r²SCAN+rVV10 run on P63mc CdS(11-20) on Pmc21 ScAlN2(110) [wurtzite (10-10)] finished: W_sep = 1.10 J/m^2, minimum interfacial distance = 2.17 angstrom, interface dipole potential = 1.50 eV
r²SCAN+rVV10 run on TiN(100)/MgSb2O6(001) stack (remark: this method failed a lab check: work of separation) finished: W_sep = 3.44 J/m^2
r²SCAN+rVV10 run on CaTiO3(001)/CdTe(110) stack finished: W_sep = 0.464 J/m^2, minimum interfacial distance = 2.21 angstrom
r²SCAN+rVV10 run on Fm-3m LiCl(100) on R-3m MgCN2(01-12) finished: W_sep = 0.315 J/m^2, minimum interfacial distance = 2.16 angstrom, interface dipole potential = 0.226 eV
r²SCAN+rVV10 run on Mg(10-10)/WP2(010) stack finished: W_sep = 1.54 J/m^2, minimum interfacial distance = 2.40 angstrom, work function difference (Mg minus WP2) = -1.31 eV
r²SCAN+rVV10 run on ScAl3(100)/tetragonal GeO2(100) stack (remark: this method failed a lab check: work of separation) finished: W_sep = 3.52 J/m^2
r²SCAN+rVV10 run on CsF(100)/PbSe(100) stack finished: W_sep = 0.355 J/m^2, minimum interfacial distance = 3.07 angstrom, interface dipole potential = -1.57 eV
r²SCAN+rVV10 run on I4/mmm TiAl3(001) on Cmcm TiSi2(001), fit 3 finished: W_sep = 3.17 J/m^2, minimum interfacial distance = 2.42 angstrom, work function difference (TiAl3 minus TiSi2) = -0.246 eV
r²SCAN+rVV10 run on WS2(0001)/SnS2(0001) stack finished: W_sep = 0.267 J/m^2, minimum interfacial distance = 3.41 angstrom, interface dipole potential = -0.0297 eV
r²SCAN+rVV10 run on NdSb(100)/MgTa2O6(100) stack (remark: this method failed a lab check: work of separation) finished: W_sep = 1.17 J/m^2
r²SCAN+rVV10 run on P42/mnm MoO2(100) on P63/mmc BN(0001) (remark: this method failed a lab check: work of separation) finished: W_sep = 0.259 J/m^2
r²SCAN+rVV10 run on P63/mmc Co(0001) on I4/mmm HfH2(101) finished: W_sep = 3.28 J/m^2, minimum interfacial distance = 1.77 angstrom, work function difference (Co minus HfH2) = 1.30 eV